First-principles data

| formula | system | method | new Ni-Si bond length in the product [Å] |
|---|---|---|---|
| Si(100)-(2×1)-H with singly H-terminated dimer atoms | reaction Si-H* + NiCp2 → Si-Ni(C5H5)* + CpH (ligand exchange on a hydrogen-ended surface), 1.18 nm² cell | r2SCAN+rVV10 | 2.28 |